First-principles data

At the PBE level, rhombohedral KLiBi2O6 (space group R3m, no. 160) (in the unit cell of KLiNb2O6) shows an average DOS within approximately ±0.2 eV of the Fermi level of 1.059 states/eV per atom.

At the PBEsol level, VTa2NbC4 (space group Pmm2) (-2.25% uniaxial strain along [100]) (remark: doubtful: the average over energy may be far from the value at the Fermi level itself, and can even change the other way) shows an average DOS within approximately ±0.2 eV of the Fermi level of 0.394 states/eV per atom.